Computed values

DFT (r2SCAN) run on 4H-SiC, chlorine–arsenic complex (Cl(C)–As(Si)), 4H polytype, charge 0, Cs symmetry, atom: the defect's Cl, with 3 Si as neighbours finished: Einstein wavenumber ν̃_E in the stiffest direction with the remaining atoms held fixed = 307 cm⁻¹, Einstein wavenumber along the intermediate principal axis (all other atoms fixed) = 300 cm⁻¹, lowest principal Einstein frequency of the atom with the rest of the lattice held fixed = 243 cm⁻¹